DFT results

Calculations on a Si atom occupying a Zr lattice site complexed with a Si atom occupying a Zr lattice site in monoclinic zirconium dioxide (charge +1, spin 1/2, about C1 symmetry, nucleus: Zr with 7 O at 2.05 to 2.26 Å, 2.21 Å from the atom with the most spin) with hybrid DFT (HSE06) (remark: the isotropic part is numerically unsure by about 3 MHz; the isotropic part lacks core polarization) yield a ⁹¹Zr isotropic hyperfine coupling constant of 11.1 MHz.